Computed values

crystal & case & theory & r(Si–Cl) for the bond being formed [angstrom] & Mayer bond order (MBO) of the Si–Cl bond being formed \\
\hline
the transition state of the gas-phase ligand exchange ZrH2Cl2 + SiH4 → ZrH3Cl + SiH3Cl & singlet path & ωB97X-D3(BJ) & 2.30 & 0.71 \\
gas-phase silylation TS for NbCl5 + Si2Cl6 → Nb(SiCl3)Cl4 + SiCl4 & singlet path & ωB97X-D3(BJ) & 2.13 & 0.91 \\